Mg$_4$As$_2$Se (P4/mmm, tetragonal) was studied in PET-OMat-S (machine-learned potential), where its elastic constant C11 equals 96.85 GPa, its elastic constant C12 equals 16.74 GPa, its elastic constant C13 equals 19.13 GPa, its elastic constant C33 equals 123.6 GPa and its elastic constant C44 equals 29.14 GPa.

Within SevenNet-0 (machine-learned potential), RuWMo2 (Fm-3m) (on the lattice of NbWMo2) is found to have an elastic constant C11 of 222.1 GPa, an elastic constant C12 of 195.4 GPa and an elastic constant C44 of -322.1 GPa.

Within MACE-MPA-0 (machine-learned potential), PbBeS$_2$ (lead beryllium sulfide) (R$\bar{3}$m, rhombohedral) is found to have an elastic constant C11 of 49.95 GPa, an elastic constant C12 of 118.3 GPa, an elastic constant C13 of 46.00 GPa, an elastic constant C33 of 167.7 GPa and an elastic constant C44 of 17.78 GPa.

Within PET-OMat-S (machine-learned potential), InBiGe$_2$P$_4$ (I$\bar{4}$, tetragonal) is found to have an elastic constant C11 of 90.76 GPa, an elastic constant C12 of 61.10 GPa, an elastic constant C13 of 38.24 GPa, an elastic constant C33 of 25.10 GPa and an elastic constant C44 of 9.33 GPa.

LaAgSeTe (R3m) was studied in PET-MAD-S 1.6+D3(BJ) (machine-learned potential) (remark: doubtful: it relaxed to a cell whose proportions differ from the given one's by over 8%), where its elastic constant C11 equals 78.43 GPa, its elastic constant C12 equals 54.82 GPa, its elastic constant C13 equals 41.26 GPa, its elastic constant C33 equals 62.74 GPa and its elastic constant C44 equals 4.13 GPa.

ScBi$_3$O$_6$ (scandium bismuth oxide) (P$\bar{3}$m1, trigonal) was studied in MACE-MPA-0 (machine-learned potential), where its elastic constant C11 equals 148.7 GPa, its elastic constant C12 equals 104.1 GPa, its elastic constant C13 equals 59.58 GPa, its elastic constant C33 equals 121.4 GPa and its elastic constant C44 equals -16.60 GPa.

Within r²SCAN, ordered PbHf$_{0.5}$Ti$_{0.5}$O$_3$ (Fm$\bar{3}$m, cubic) is found to have an elastic constant C11 of 345.2 GPa, an elastic constant C12 of 114.8 GPa and an elastic constant C44 of -18.94 GPa.

Within PET-MAD-S 1.6 (machine-learned potential), AlBNAs (R3m, rhombohedral) is found to have an elastic constant C11 of 218.8 GPa, an elastic constant C12 of 112.9 GPa, an elastic constant C13 of 14.21 GPa, an elastic constant C33 of 173.3 GPa and an elastic constant C44 of -11.73 GPa.

MgPbS$_2$ (magnesium lead sulfide) (R3m, rhombohedral) was studied in WC (remark: doubtful: the cell is unstable against strain in DFT), where its elastic constant C11 equals 44.13 GPa, its elastic constant C12 equals 39.26 GPa, its elastic constant C13 equals 31.58 GPa, its elastic constant C33 equals 73.56 GPa and its elastic constant C44 equals -24.93 GPa.

Within MACE-MPA-0 (machine-learned potential), ZrSi$_5$C$_5$Sn (P3m1, trigonal) is found to have an elastic constant C11 of 265.8 GPa, an elastic constant C12 of 89.10 GPa, an elastic constant C13 of 55.26 GPa, an elastic constant C33 of 315.2 GPa and an elastic constant C44 of -73.34 GPa.

Within MACE-MPA-0+D3(BJ) (machine-learned potential), magnesium titanate (MgTiO$_3$) (P4mm, tetragonal) (remark: doubtful: the cell is unstable against strain in DFT) is found to have an elastic constant C11 of 172.3 GPa, an elastic constant C12 of 40.14 GPa, an elastic constant C13 of 42.43 GPa, an elastic constant C33 of 96.87 GPa and an elastic constant C44 of -85.04 GPa.

TiCu (P-6m2) was studied in MACE-MPA-0 (machine-learned potential), where its elastic constant C11 equals 128.9 GPa, its elastic constant C12 equals 153.9 GPa, its elastic constant C13 equals 86.08 GPa, its elastic constant C33 equals 188.0 GPa and its elastic constant C44 equals 23.05 GPa.

Mn$_6$IrNiN$_2$ (manganese iridium nickel nitride) (Fm$\bar{3}$m, cubic) was studied in SevenNet-l3i5 (machine-learned potential), where its elastic constant C11 equals 132.7 GPa, its elastic constant C12 equals 155.4 GPa and its elastic constant C44 equals 48.61 GPa.

K$_5$AgSe$_3$ (potassium silver selenide) (P$\bar{6}$2m, hexagonal) was studied in PET-MAD-S 1.6 (machine-learned potential) (remark: doubtful: the cell is unstable against strain in DFT), where its elastic constant C11 equals 28.10 GPa, its elastic constant C12 equals 24.49 GPa, its elastic constant C13 equals -0.81 GPa, its elastic constant C33 equals 23.56 GPa and its elastic constant C44 equals -2.92 GPa.

Within MACE-MPA-0 (machine-learned potential), SnSi3O8 (P-4) is found to have an elastic constant C11 of 69.57 GPa, an elastic constant C12 of -15.19 GPa, an elastic constant C13 of 23.67 GPa, an elastic constant C33 of 79.87 GPa and an elastic constant C44 of -88.20 GPa.

Within rev-vdW-DF2, SnMoS4 (P-6m2) (remark: doubtful: the cell is unstable against strain in DFT) is found to have an elastic constant C11 of 178.1 GPa, an elastic constant C12 of 56.63 GPa, an elastic constant C13 of 9.87 GPa, an elastic constant C33 of 44.60 GPa and an elastic constant C44 of -44.41 GPa.

ordered NaTa$_{0.5}$Nb$_{0.5}$O$_3$ (R$\bar{3}$, rhombohedral) was studied in MACE-MPA-0+D3(BJ) (machine-learned potential), where its elastic constant C11 equals 264.4 GPa, its elastic constant C12 equals 84.64 GPa, its elastic constant C13 equals 87.17 GPa, its elastic constant C33 equals 235.2 GPa and its elastic constant C44 equals -0.08 GPa.

Within GFN1-xTB (tight binding), Pt7Au (Fm-3m) is found to have an elastic constant C11 of 184.5 GPa, an elastic constant C12 of 189.3 GPa and an elastic constant C44 of -13.60 GPa.

germanium (Ge) (I4/mmm, tetragonal) was studied in GFN1-xTB (tight binding), where its elastic constant C11 equals 119.9 GPa, its elastic constant C12 equals 50.72 GPa, its elastic constant C13 equals 115.5 GPa, its elastic constant C33 equals 137.7 GPa and its elastic constant C44 equals -21.54 GPa.

Within PBE, PbSnSTe (R3m, rhombohedral) is found to have an elastic constant C11 of 65.06 GPa, an elastic constant C12 of 28.36 GPa, an elastic constant C13 of 21.79 GPa, an elastic constant C33 of 38.34 GPa and an elastic constant C44 of -1.95 GPa.

Within PET-OMAD-S (machine-learned potential), WTeReSe$_9$ (P3m1, trigonal) is found to have an elastic constant C11 of -14.03 GPa, an elastic constant C12 of 160.6 GPa, an elastic constant C13 of 17.21 GPa, an elastic constant C33 of 42.61 GPa and an elastic constant C44 of 17.41 GPa.

Within SevenNet-0 (machine-learned potential), AgNiSbCl (R3m, rhombohedral) (remark: doubtful: it relaxed to a cell whose proportions differ from the given one's by over 8%) is found to have an elastic constant C11 of 37.51 GPa, an elastic constant C12 of 54.36 GPa, an elastic constant C13 of 42.21 GPa, an elastic constant C33 of 87.86 GPa and an elastic constant C44 of -11.29 GPa.

Ti (Im-3m) was studied in LDA (remark: doubtful: the cell is unstable against strain in DFT), where its elastic constant C11 equals 109.9 GPa, its elastic constant C12 equals 124.5 GPa and its elastic constant C44 equals 34.33 GPa.

the Fe-Ru compound FeRu (Pm$\bar{3}$m, cubic) was studied in PBEsol (remark: not the ground state; doubtful), where its elastic constant C11 equals 322.8 GPa, its Poisson's ratio (Hill average) equals 0.316 and its longitudinal speed of sound in a polycrystal equals 6.146 km/s.